Calculations on the reaction F* + Hf(NMe2)4 → NMe2* + HfF(NMe2)3 (Hf(NMe2)4 = tetrakis(dimethylamido)hafnium) on TiN(111), with a full layer of F in the places of the next N (0.93 nm² cell) with r2SCAN+rVV10 (remark: crowded by its periodic images; the saddle may be that of another motion) yield a net Bader charge of the reacting F atom at the TS of -0.77 e, a net Bader charge of the reacting Hf atom at the TS of 2.48 e and a net Bader charge of the reacting N atom at the TS of -1.13 e. With r2SCAN+rVV10, we obtain for the reaction F* + Hf(MeCp)2Me(OMe) → OMe* + Hf(MeCp)2MeF (Hf(MeCp)2Me(OMe) = methoxo(methyl)bis(methylcyclopentadienyl)hafnium) on a-HfO2 (F coverage: 6.7 nm⁻²) (A = 1.19 nm² per cell) (remark: one patch of a glass that a learned potential made; the saddle may be that of another motion; the slab has a lower form) a net Bader charge of the reacting F atom at the TS of -0.76 e and a net Bader charge of the reacting O atom at the TS of -1.23 e. With r2SCAN+rVV10, we obtain for the reaction MoF6 → MoF4* + F* + F* at a full inhibitor layer of trimethoxy(propyl)silane (bound by Si(nPr)(OMe)3 → SiC5H13O2* + CH2O* + ½ H2; 2.0 per nm²) on bare molybdenum(110) (A = 1.54 nm² per cell) (remark: the inhibitors move aside, over an unknown barrier) a net Bader charge of the reacting F atom at the TS of -0.71 e. With r2SCAN+rVV10, we obtain for the reaction WF6 → WF5* + F* at a full inhibitor layer of acetylacetone (enol) (bound by Hacac → C5H7O2* + ½ H2; 2.7 per nm²), less one molecule per cell, on bare tungsten(110) (A = 1.48 nm² per cell) (remark: an unconfirmed saddle) a net Bader charge of the reacting F atom at the TS of -0.72 e.